When Ir2Lu5 (C2/c, no. 15) (structure optimized with r2SCAN, axes chosen so that a > c > b) is calculated with r2SCAN + SOC + Boltzmann transport with a constant relaxation time (remark: the same calculation in r2SCAN missed its lab check on Hall coefficients for a constant mean free path), the direction-averaged initial slope dρ_H/dB of the ordinary Hall resistivity at 295 K (negative if electron-like) is -9.33 ×10⁻¹⁰ m³/C.

We ran PBEsol on r2SCAN geometries on W diffusing by the vacancy mechanism in TiB2 (P6/mmm, no. 191) (substitutional on the Ti site, paired with V_Ti) (remark: not checked against measurements; activation energies built on it missed their lab check) and found that its activation energy for migration within the (001) plane is 7.96 eV, its upper bound on the barrier to 3D long-range migration, E_m is 10.32 eV and its highest saddle-point energy for solute jumps, relative to the most stable solute–vacancy pair is 7.96 eV.

We ran r2SCAN with semicore states on an O atom (bonded to 2 In and 2 Zn at 1.93 to 2.20 Å) in amorphous InZnO_x (In/Zn = 1/5) (sample 2, generated by quenching, no defect introduced) (remark: such values missed their lab check; a learned potential made the glass; the sign means little, as η is near 1) and found that its ¹⁷O quadrupolar coupling constant C_Q is 2.68 MHz.

We ran r2SCAN-D4/SMD//B3LYP-D4 with no outer waters on the aqueous conversion of [Sb(C4H3O6)(OH)]⁻ (distorted trigonal pyramidal, singlet, ligand bound by 1 alcohol O and 1 carboxyl O, protonated at alcohol O) to [Sb(C4H3O6)(OH)(H2O)]⁻ (seesaw, singlet, ligand bound by 1 alcohol O and 1 carboxyl O, protonated at alcohol O) (balanced by liquid water; ligand, in any protonation state: L-tartrate) (remark: not checked against measurements) and found that its standard Gibbs energy difference (products − reactants) at 25 °C is 4.2 kJ mol⁻¹.

We ran transition-state theory with Eckart tunneling on r2SCAN-D4//ωB97X-D3(BJ) on the gas-phase ligand exchange Pt(MeCp)(CH3)3 + Si2H6 → PtH(MeCp)(CH3)2 + CH3SiH2SiH3 (remark: not checked against measurements; part of the path wasn't followed, so the barrier may be higher) and found that its base-10 logarithm of the limiting high-pressure rate constant k_∞ in cm³ molecule⁻¹ s⁻¹ at 100 °C is -30.9, its base-10 logarithm of the limiting high-pressure rate constant k_∞ in cm³ molecule⁻¹ s⁻¹ at 200 °C is -27.6, its base-10 logarithm of the limiting high-pressure rate constant k_∞ in cm³ molecule⁻¹ s⁻¹ at 300 °C is -25.4 and its base-10 logarithm of the limiting high-pressure rate constant k_∞ in cm³ molecule⁻¹ s⁻¹ at 400 °C is -23.8.

When H/Si0.5Ge0.5(100)-(2×1) (one H per dimer atom) + 6.5 O(ads) per nm² (in-plane supercell area: 1.23 nm2) is calculated with RPBE//r2SCAN+rVV10 (remark: a rebuilt layer, which a real surface needn't reach; one random arrangement of the alloy; r2SCAN+rVV10 missed its lab check on level shifts), the change in vacuum level on surface modification, aligned to the potential in the slab interior is 0.23 eV.

We ran r2SCAN+rVV10 on the band of the symmetric Si-O stretch of O bonded to two Si (mixed with the motion of the slab's own bonds; skeletal bend at Si bonded to C and three O; one mode per cell) at the reacting site after the step O-H* + SiPh(OMe)3 → O-SiPh(OMe)2* + MeOH on α-cristobalite SiO2(101) with a single-silanol density of 4.9 nm⁻² (slab model with a cell area of 1.6 nm²) (remark: the product may have lower forms) and found that its average interatomic distance in the bonds that stretch is 1.613 angstrom and its Cartesian interatomic force constant along the bond is 26.7 eV/Å².

We ran B2GP-PLYP-D3(BJ)//ωB97X-D3(BJ) on the polar dissociation of an isolated ReOCl2 molecule to ReOCl⁺ and Cl⁻ by electron impact (remark: not checked against measurements) and found that its 0 K thermochemical limit for the reaction is 9.94 eV.

When O3 on Ru(0001)-(1×1)-H with H in fcc hollow sites (molecularly adsorbed at 0.99 per nm²) is calculated with r2SCAN+rVV10 (remark: not checked against measurements; at best metastable, as a reacted form is lower in r2SCAN+rVV10; a bond of the surface opens), the adsorption energy E_ads (negative = exothermic) is -1.65 eV.

We ran PBEsol on rescaled r2SCAN geometries on Os (P63/mmc, no. 194) (remark: not checked against measurements) and found that its bulk ballistic conductance per unit area along [1-100] at 300 K is 1.14 ×10¹⁵ S/m².

When the reaction [C4H10N]H* + Hf(NMe2)4 → [C4H10N]Hf(NMe2)3* + HNMe2 (Hf(NMe2)4 = tetrakis(dimethylamido)hafnium) at a full inhibitor layer of butylamine (bound by BuNH2 → C4H11N*; 1.7 per nm²), less one molecule per cell, on amorphous Si3N4 with 4.3 NH2 and 4.3 NH per nm² (1.16 nm² cell, gas at 10 Pa) is calculated with transition-state theory on optB88-vdW//r2SCAN+rVV10 (remark: not checked against measurements; its edge-sharing tetrahedra may be unusually reactive; one patch of a glass that a learned potential made; the slab has a lower form; with estimated vibrations), the base-10 logarithm of the unimolecular rate constant from the adsorbed state in s⁻¹ at 250 °C is 5.4.

When initially bare Cu(111), after adsorbing 18.2 F per nm² (0.66 nm² cell) is calculated with r2SCAN+rVV10 (remark: a rebuilt layer, which a real surface needn't reach), the mean net Bader charge before modification, lifted surface Cu atoms bonded to 5 added F atoms is -0.03 e, the mean Bader charge on the modified surface, lifted Cu bonded to 5 added F is 1.40 e, the average length of the intact Cu–Cu back bonds before surface modification, for a lifted surface Cu that binds 5 added F is 2.518 angstrom and the bond length d_avg after modification (unbroken backbonds to Cu neighbors, lifted surface Cu coordinated to 5 added F) is 3.118 angstrom.

When the isolated neutral Ga–Ge diatomic system (lowest electronic state found, unrestricted calculation) is calculated with scalar-relativistic r2SCAN, the ⟨S²⟩ value at R = 1.2 Å is 0.76, the ⟨S²⟩ value at R = 1.3 Å is 0.76, the ⟨S²⟩ value at R = 1.4 Å is 0.76, the ⟨S²⟩ value at R = 1.5 Å is 0.76, the ⟨S²⟩ value at R = 1.6 Å is 0.76 and the ⟨S²⟩ value at R = 1.8 Å is 0.76.

When the gas-phase ion-pair formation e⁻ + Zn(allyl)Cl → Zn(allyl)⁺ + Cl⁻ + e⁻ is calculated with r2SCAN-D4//ωB97X-D3(BJ) (remark: not checked against measurements), the 0 K thermochemical limit for the reaction is 7.96 eV.

We ran r²SCAN on an O atom (bonded to 2 In and 1 Ga; to 2 In and 2 Ga without the defect; 3.46 Å from the defect) at interstitial H (charge -1; as a hydroxyl; nearest metals In at 2.4 Å, Ga at 2.5 Å, In at 2.5 Å, In at 2.7 Å and Ga at 3.0 Å) in amorphous InGaO_x (In/Ga = 1/1) (remark: not checked against measurements; a learned potential made the glass; metals trap two of the electrons, and in HSE06 such forms are almost never as stable as charge +1; includes a lasting rearrangement of the glass; without the cell's charged background, about 0.2 eV higher per unit of positive charge; with the core hole its sign may differ) and found that its initial-state O 1s core-level shift (CLS) from the mean O binding energy in the defect-free film is -0.73 eV and its ΔE_B(O 1s, initial state) with respect to the same site in the defect-free cell is -0.55 eV.

We ran r2SCAN+rVV10//rev-vdW-DF2 on the reaction SiOH* → OH* + Si* on Si-terminated tetragonal MoSi2(112) (remark: the same calculation in rev-vdW-DF2 missed its lab check; the surface itself rearranges) and found that its forward activation barrier from the adsorbed reactant is 0.81 eV.